DFT results

Formula & Symmetry & System & experiment & Method & Result \\
\hline
CoNi & R$\bar{3}$m, No. 166 & (10$\bar{1}$0) slab, 5.6 Å film & - & DFT-PBEsol & magnetic moment 1.25 μB/atom \\
ordered Na$_{2}$Se$_{0.75}$S$_{0.25}$ & Pm$\bar{3}$m, No. 221 & - & - & DFT (r2SCAN) & electron band mass 0.27 m_0 \\
1T-SnSSe & - & sheet, 4 layers & - & PBE+D3 & electron band mass 0.36 m_0 \\
ordered Hf$_{0.25}$Ti$_{0.75}$ & Imm2, No. 44 & - & - & DFT (r2SCAN) & density of states within about 0.2 eV of the Fermi energy 0.907 states/eV per atom; average band velocity magnitude at E$_{F}$ 3.064 10⁵ m/s \\
zhangpeishanite (BaFCl) & - & (100) slab, 6.6 Å film & - & rev-vdW-DF2 & E$_{vac}$ − E$_{VBM}$ 6.14 eV \\
Rh$_{2}$Al$_{9}$ & - & (001) film, about 9 Å thick & - & DFT-PBEsol & unit-cell parameter a 6.319 Å; lattice constant b 6.417 Å; mean distance to the closest neighbouring atom 2.472 Å; thickness d from the bottommost to the topmost atom 8.100 Å \\
ordered Sc$_{0.8}$In$_{0.2}$N & R$\bar{3}$m, No. 166 & - & - & DFT-PBEsol & C13 101.4 GPa; C33 406.3 GPa; C44 120.9 GPa; Poisson's ratio from the Hill-averaged bulk and shear moduli 0.225 \\
ordered Zr$_{0.5}$Ti$_{0.5}$O$_{2}$ & C2/m, No. 12 & - & ZrTiO4 (Pbcn): formation enthalpy -2024.1 kJ/mol (298 K) & MACE-MPA-0 (machine-learned potential) & heat of formation -3.35 eV per atom \\